{"compound": "OH-terminated α-Al2O3(0001) with a bridging-OH coverage of 15.3 per nm²", "system": "reaction O-H* + SbCl3 → O-SbCl2* + HCl (first ligand exchange), 1.37 nm² slab cell", "method": "transition-state theory on HSE06-D3(BJ)//r²SCAN+rVV10", "remark": "r2SCAN+rVV10 missed its lab check on barriers; a higher saddle may lie on the way", "log rate (base 10, s⁻¹ per free site) with the gas at 1 Torr as the initial state, at 300 °C": 4.0, "log rate (base 10, s⁻¹ per free site) with the gas at 1 Torr as the initial state, at 400 °C": 3.6, "log10 of the rate constant in s⁻¹ from the adsorbed state at 100 °C": 2.5, "log10 of the rate constant in s⁻¹ from the adsorbed state at 200 °C": 4.7, "log10 of the rate constant in s⁻¹ from the adsorbed state at 300 °C": 6.1, "log10 of the rate constant in s⁻¹ from the adsorbed state at 400 °C": 7.1}